1. bare W(110), reaction C2H5S2* → C2H5S* + S* at a full inhibitor layer of 1,2-ethanedithiol (bound by ethanedithiol → C2H5S2* + ½ H2; 3.4 per nm²), 1.48 nm² cell: transition-state theory on optB88-vdW//r2SCAN+rVV10 (remark: r2SCAN+rVV10 missed its lab check on layers' densities and losses; faster ways of decomposing weren't searched; the product can fall back, so it assumes a further step that takes 1 s; the products may lie far above their lowest places; with estimated vibrations) base-10 logarithm of the per-site net rate in s⁻¹ at 150 °C, assuming no competing reactions 9.0, base-10 logarithm of the per-site net rate in s⁻¹ at 250 °C, assuming no competing reactions 7.2, base-10 logarithm of the per-site net rate in s⁻¹ at 350 °C, assuming no competing reactions 6.0, base-10 logarithm of the per-site net rate in s⁻¹ at 450 °C, assuming no competing reactions 5.1
2. a-InGaZnO4 slab with 6.9 surface OH per nm², reaction HfCl4 → HfCl3* + Cl* at a full inhibitor layer of butanethiol (bound by BuSH + OH* → C4H9S* + H2O; 5.2 per nm²), 1.16 nm² periodic slab, gas held at 10 Pa: transition-state theory on rev-vdW-DF2//r2SCAN+rVV10 (remark: not checked against measurements; a surface atom is drawn up, over an unknown barrier; from a constrained structure, not a true saddle; one patch of a glass that a learned potential made; the slab has a lower form; the top may be a constrained point on the way into the layer; with estimated vibrations) log10[k(250 °C)/s⁻¹] for the adsorbed precursor state reacting 3.7
3. methylated amorphous SiO2 (a model of SiOCH), with 2.8 Si-CH3 and 1.4 OH per nm², reaction O-H* + CCTBA → O-Co2(CO)6(C6H10·H)* (CCTBA = dicobalt hexacarbonyl tert-butylacetylene), 1.45 nm² cell, gas at 10 Pa: transition-state theory on optB88-vdW//r2SCAN+rVV10 (remark: r2SCAN+rVV10 missed its lab check on sticking probabilities; a lower path may exist; one patch of a glass that a learned potential made; the product can fall back, so it assumes a further step that takes 1 s; the slab may have a lower form; with estimated vibrations) base-10 logarithm of the per-site net rate in s⁻¹ at 150 °C, assuming no competing reactions -16.7, base-10 logarithm of the per-site net rate in s⁻¹ at 250 °C, assuming no competing reactions -16.6, base-10 logarithm of the per-site net rate in s⁻¹ at 350 °C, assuming no competing reactions -16.6, base-10 logarithm of the per-site net rate in s⁻¹ at 450 °C, assuming no competing reactions -16.5
4. bare TiN(100), bis(ethylcyclopentadienyl)ruthenium adsorbed on a full inhibitor layer of octylphosphonic acid (bound by OctPO3H2 → PC8H18O3* + ½ H2; 5.0 per nm²), less one molecule per cell,, 1.78 nm² cell: r2SCAN+rVV10 (remark: its electronic state is in doubt) d_min(C_molecule–H_inhibitor) 2.54 angstrom, Δz of the precursor's Ru from the undisturbed layer's top heavy atom, positive above it 2.3 angstrom, net Bader charge of the adsorbed molecule 0.02 e